Calculated properties

When the gas-phase reaction RuO4 + Si(OH)(NH2)3 → RuO3(OSi(NH2)3)(OH) (second reactant: a molecular model of a silanol on nitride; surface modeled: silicon nitride) is calculated with transition-state theory with Eckart tunneling on PW6B95-D3(BJ)//ωB97X-D3(BJ) (remark: not checked against measurements), the log10 of the high-pressure-limit rate constant (cm³ molecule⁻¹ s⁻¹) at 100 °C is -30.6, the log10 of the high-pressure-limit rate constant (cm³ molecule⁻¹ s⁻¹) at 200 °C is -27.4, the log10 of the high-pressure-limit rate constant (cm³ molecule⁻¹ s⁻¹) at 300 °C is -25.2 and the log10 of the high-pressure-limit rate constant (cm³ molecule⁻¹ s⁻¹) at 400 °C is -23.7.

We ran transition-state theory on HSE06-D3(BJ)//r2SCAN+rVV10 with a CCSD(T) cluster correction on the reaction Si2H6(g) + Cl* → SiH3* + SiH3Cl(g) (exchange with a surface group; the two bonds swap partners) at a surface Si atom that is rebonded to a step on chlorine-terminated Si(001)-2×1 surface with SB steps in the rebonded configuration (4.73 nm² cell) (remark: not checked against measurements) and found that its common logarithm of the barrier-crossing frequency per free site, in s⁻¹, from the gas at 1 Torr and 400 °C is -14.5, its common logarithm of the barrier-crossing frequency per free site, in s⁻¹, from the gas at 1 Torr and 600 °C is -10.8, its common logarithm of the barrier-crossing frequency per free site, in s⁻¹, from the gas at 1 Torr and 800 °C is -8.3, its common logarithm of the barrier-crossing frequency per free site, in s⁻¹, from the gas at 1 Torr and 1000 °C is -6.7, its log10[k(400 °C)/s⁻¹], starting from the adsorbed state is -6.6 and its log10[k(600 °C)/s⁻¹], starting from the adsorbed state is -2.4.

When Ta(CH<sub>3</sub>)<sub>2</sub>Cl<sub>2</sub>* → Ta(CH<sub>3</sub>)<sub>2</sub>Cl* + Cl* on the Si-terminated TaSi<sub>2</sub>(10-12) surface is calculated with harmonic transition-state theory on rev-vdW-DF2 (remark: this method missed its lab check on barriers; the surface itself rearranges), the log10(k<sub>f</sub>/s⁻¹) at 200 °C is 8.1, the log10(k<sub>f</sub>/s⁻¹) at 300 °C is 8.9, the log10(k<sub>f</sub>/s⁻¹) at 400 °C is 9.4 and the 300 °C reverse rate constant per site at unit coverages, log10(k/s⁻¹) is 2.8.

We ran optB88-vdW//r2SCAN+rVV10 on bis(dimethylamino)dimethylsilane adsorbed on a-Al<sub>2</sub>O<sub>3</sub> slab with 7.2 surface OH per nm² (1.11 nm² cell) (remark: not checked against measurements; one patch of a glass that a learned potential made; the slab has a lower form) and found that its molecular adsorption energy, E(surface + molecule) − E(surface) − E(molecule) is -1.57 eV.